DFT results

Q: What does HSE06@PBE give for Rb₂Na₂PBr (P4mm)?
A: The calculated Eg (direct) is 0.844 eV.